compound & method & result \\
\hline
cubic Ge (100)/zinc-blende BN (100) interface & r2SCAN+rVV10 & minimum atom–atom distance between film and substrate 1.91 angstrom \\
cubic SiC$_{2}$N$_{4}$ (110)/α-CaF$_{2}$ (110) interface & r2SCAN+rVV10 & minimum atom–atom distance between film and substrate 2.75 angstrom \\
hexagonal CuS (0001)/tetragonal InGaSb$_{2}$ (112) [zincblende (110)] interface & r2SCAN+rVV10 & minimum atom–atom distance between film and substrate 2.37 angstrom \\
cubic PtAl (111)/cubic Mg$_{2}$Ge (111) interface & r2SCAN+rVV10 & minimum atom–atom distance between film and substrate 2.57 angstrom; interfacial dipole energy 1.91 eV \\
BaSnF6(11-20)/BiPO4(10-10) interface & r2SCAN+rVV10 & minimum atom–atom distance between film and substrate 2.51 angstrom \\
L12 ScRh$_{3}$ (100)/monoclinic B$_{4}$C (010) interface & r2SCAN+rVV10 & minimum atom–atom distance between film and substrate 1.97 angstrom; interfacial dipole energy 0.04 eV \\
TaN (10-10) [P-62m]/cubic InSb (110) interface & r2SCAN+rVV10 & minimum atom–atom distance between film and substrate 2.27 angstrom; interfacial dipole energy 0.05 eV \\
rock-salt NbN (100)/cubic In$_{2}$O$_{3}$ (100) interface & r2SCAN+rVV10 & minimum atom–atom distance between film and substrate 1.73 angstrom; interfacial dipole energy -2.38 eV \\
P3221 SiO2(10-10) on P63/mmc BaNiO3(10-10) & r2SCAN+rVV10 & minimum atom–atom distance between film and substrate 1.69 angstrom; interfacial dipole energy 4.38 eV \\
rhombohedral PdCoO$_{2}$ (01-12)/cubic InSb (100) interface & r2SCAN+rVV10 & minimum atom–atom distance between film and substrate 2.18 angstrom \\
hexagonal Pd$_{2}$Ge (10-10)/rhombohedral AlF$_{3}$ (01-12) interface & r2SCAN+rVV10 & minimum atom–atom distance between film and substrate 2.38 angstrom; interfacial dipole energy -0.11 eV \\
cubic SiC$_{2}$N$_{4}$ (110)/sulvanite-type Cu$_{3}$VSe$_{4}$ (110) interface & r2SCAN+rVV10 & minimum atom–atom distance between film and substrate 1.94 angstrom \\
cubic Fe (110)/rhombohedral BiFeO$_{3}$ (11-20) interface & r2SCAN+rVV10 & minimum atom–atom distance between film and substrate 1.91 angstrom; interfacial dipole energy 1.19 eV \\
ReO3-type ScF$_{3}$ (110)/SiO$_{2}$ (100) [P4$_{1}$2$_{1}$2] interface & r2SCAN+rVV10 & minimum atom–atom distance between film and substrate 1.62 angstrom \\
monoclinic NbSe$_{3}$ (001)/rhombohedral GeTe (11-20) interface & r2SCAN+rVV10 & minimum atom–atom distance between film and substrate 2.69 angstrom; interfacial dipole energy 0.56 eV \\
monoclinic Ag$_{2}$SiS$_{3}$ (001)/cubic BP (100) interface & r2SCAN+rVV10 & minimum atom–atom distance between film and substrate 1.87 angstrom \\
cubic C (111)/rhombohedral Bi$_{2}$Se$_{3}$ (0001) interface & r2SCAN+rVV10 & minimum atom–atom distance between film and substrate 3.18 angstrom \\
Fe2P-type Pd$_{2}$Si (10-10)/zircon-type CaCrO$_{4}$ (100) interface & r2SCAN+rVV10 & minimum atom–atom distance between film and substrate 1.68 angstrom; interfacial dipole energy -0.59 eV \\
orthorhombic Mo$_{2}$C (010)/orthorhombic SiS$_{2}$ (010) interface & r2SCAN+rVV10 & minimum atom–atom distance between film and substrate 2.37 angstrom; interfacial dipole energy -0.38 eV \\
trigonal BiPO$_{4}$ (10-10)/orthorhombic GeS (100) interface & r2SCAN+rVV10 & minimum atom–atom distance between film and substrate 2.84 angstrom \\
P-4m2 InGaP2(001) [zincblende (100)] on I-42d CaGeN2(001) & r2SCAN+rVV10 & minimum atom–atom distance between film and substrate 1.99 angstrom \\